DFT results

[r2SCAN with half a core hole] amorphous InGaZnO4 (cooled at 270 K/ps), O atom (neighbours Ga at 1.82 Å (which has 4 O), Zn at 1.95 Å (4 O), In at 2.09 Å (3 O); 2.6 Å from the defect) at an O vacancy (charge 0; the missing O was bonded to 1 In and 3 Zn; nearest metals In at 1.4 Å, Zn at 1.7 Å, Zn at 2.1 Å, Zn at 2.4 Å and Ga at 3.7 Å), 1 eV broadening, energy scale calibrated to ZnO's measured peak (remark: not checked against measurements; a learned potential made the glass): peak cross-section of the O K-edge absorption (1st of 2 peaks) = 1.25 Mb, peak cross-section of the O K-edge absorption (2nd of 2 peaks) = 0.54 Mb